compound & symmetry & system & theory & remark & result & observed \\
\hline
WAs2 & C2/m & (10-1) surface & DFT-r2SCAN & - & surface formation energy 0.88 J m⁻² & - \\
Pb$_{2}$WO$_{5}$(310) surface & #12 & - & DFT-r2SCAN & - & surface formation energy 0.35 J m⁻² & - \\
ScTiNi2Sn2 & R3m & - & DFT-r2SCAN & - & red-green coordinate a* minus yellow-blue coordinate b* -2.9 & - \\
Ba2LuOsO6 & Fm-3m & - & DFT-r2SCAN & - & calculated density 8.55 g/cm^3; formation energy with respect to competing phases -89 meV atom⁻¹; cohesive energy 6.14 eV atom⁻¹ & - \\
TiAl$_{3}$C$_{3}$ & #194 & - & DFT-r2SCAN & - & calculated density 3.59 g/cm^3; formation energy with respect to competing phases 56 meV atom⁻¹; cohesive energy 5.85 eV atom⁻¹; DOS(E$_{F}$) 0.20 per eV per atom & - \\
InNbO4 & P2/c & (010) surface & DFT-r2SCAN & - & VBM depth below vacuum 7.31 eV & - \\
K$_{2}$MgGeTe$_{4}$ & #121 & - & DFT-HSE06 & - & calculated electronic band gap 1.50 eV & - \\
In3AlN4 & Cm & - & the Bethe-Salpeter equation for an X-ray absorption spectrum (on r2SCAN's bands) & at one of N's 4 sites & N K-edge XANES first-peak cross section (BSE) 1.67 Mb & - \\
TiAs2 & Pnnm & - & r2SCAN with the coupling to phonons & - & r2SCAN Sommerfeld coefficient 1.27 mJ/(mol K²) & - \\
beta-silylpotassium & - & - & DFT-HSE06 & - & magnetic moment 0.00 μB per atom & - \\
RbPbIO$_{6}$ & #182 & gap: own, wavelength: 589, thickness: 500 & r2SCAN with independent particles and r2SCANh's gap & - & spread of the absorption onset energy E$_{onset}$ between polarisations 0.01 eV; absorption coefficient at 589 nm 0.00 per μm; theoretical maximum solar cell efficiency for a film 500 nm thick 1.0 %; independent-particle electronic dielectric constant 3.28; constringence 20.9 & - \\
Ti$_{3}$GeO$_{8}$ & #21 & - & a thermal average over PBEsol's bands (fitted to HSE06's) & - & HSE06 hole conductivity mass m*$_{cond}$ 3.496 m_0 & - \\
ScIr$_{3}$B$_{2}$ & #191 & - & DFT-r2SCAN & the magnetic order is undecided & largest local moment 0.24 Bohr magnetons; magnetisation μ$_{0M}$ 0.05 T; absolute DOS spin polarization at E$_{F}$ 26 %; min(E$_{non}$-FM) − E$_{FM}$ -1 meV per magnetic atom & - \\
Na2CdGeO4 & I-4 & - & r2SCAN, for one domain at 0 K & - & abs(d$_{33}$) 0.0 pC/N & - \\
CsAuP & #64 & - & r2SCAN+rVV10 & - & bulk modulus 27 GPa & - \\
TiTaN & P3m1 & - & the Boltzmann equation for a metal (r2SCAN, scaled by Ziman's formula, with PBEsol's spin-orbit correction) & - & ρ$_{ph}$(77 K) from Ziman's formula (r2SCAN, with any SOC correction) 2.04 μΩ-cm & - \\
disilver trioxide & #43 & - & r2SCAN+rVV10 & - & formation energy per atom -0.10 eV atom⁻¹ & formation enthalpy = 33.9 kJ/mol (298 K) \\
Ag$_{2}$In$_{2}$GeS$_{6}$ & #9 & - & r2SCAN+rVV10 & - & shear modulus G 18 GPa; elastic modulus 47 GPa & - \\
Mg$_{3}$VO$_{4}$ & #221 & - & r2SCAN+U & - & formation energy per atom -2.80 eV atom⁻¹ & - \\
Ti$_{3}$PtN & #167 & - & r2SCAN+rVV10 & - & formation energy per atom -1.38 eV atom⁻¹ & - \\
La$_{2}$NiTiO$_{6}$ & #14 & temperature: 300 & Boltzmann equation in the hybrid HSE06 & - & phonon ⟨Γ/ω⟩ at room temperature (HSE06, BTE) 3.14 %; relative coherence contribution to the lattice thermal conductivity at room temperature (BTE, HSE06) 11.31 % & - \\
Ba$_{2}$Zn$_{3}$F$_{10}$ & #12 & - & DFT-HSE06 & - & calculated electronic band gap 7.01 eV & - \\
CaSmAlO$_{4}$ & #107 & - & DFT-r2SCAN & - & shear modulus G 109 GPa; elastic modulus 273 GPa & - \\
YZr2Ru3 & P4/mmm & - & DFT-r2SCAN & - & shear modulus G 77 GPa; elastic modulus 199 GPa & - \\